First-principles data

- the gas-phase dissociation SiH2(thf) → SiH2 + THF, thf: tetrahydrofuran: CCSD(T)//ωB97X-D3(BJ) (remark: not checked against measurements) bond dissociation energy D_0 0.93 eV